formula  case  functional  remark  core-level Co 2p3/2 binding-energy shift (relative to the substrate's own line) [eV]
pristine Co(0001)  surface Co atom (bonded to 9 Co, and to 2 C of the adsorbate; 0.1 Å above the adsorbate-free surface's top heavy atom; one of 2 alike) beside reacted thiophene (rearranged), adsorbed at a surface density of 1.19 × 10¹⁴ per cm²  RPBE ΔSCF on r²SCAN+rVV10 geometries  its lab check passed, but had no case like this; other products may be lower; about the mean of a spin-split line  -0.02
(111)-oriented CoSi₂ with a bare surface ending in the atomic planes Si, Co, Si  surface Co atom (bonded to 7 Si, and to Zr of the adsorbate; 0.6 Å below the adsorbate-free surface's top heavy atom; one of 3 alike) beside intact adsorbed Zr(NMe2)4, adsorbed at a surface density of 0.91 × 10¹⁴ per cm²  PBEsol ΔSCF on r²SCAN+rVV10 geometries  its lab check passed, but had no case like this  -0.15